Calculated properties

With rev-vdW-DF2, we obtain for nitrogen interstitial embedded in the layer of an unsupported 2H-MoS2 monolayer (remark: the same atoms are lower as another defect; not checked against measurements) a defect formation energy in the neutral charge state, with the chemical potential set by N2 gas of 3.70 eV. Calculations on Mo on W's site beside O on Se's site in free-standing monolayer 2H-WSe2 with r²SCAN+rVV10 (remark: a lower bound, as the guest's own compounds aren't counted; not checked against measurements) yield an E_form (neutral, W-rich, Mo ref. bcc Mo, O ref. O2 gas) of -2.95 eV and an E_form (neutral, Se-rich, Mo ref. bcc Mo, O ref. O2 gas) of -3.76 eV. With r²SCAN+rVV10, we obtain for nitrogen occupying one sulfur site in a single layer of 2H-WS2 in vacuum with both in-plane lattice constants expanded by 4% (remark: not checked against measurements) a neutral formation energy from N2 gas and α-S of 1.91 eV.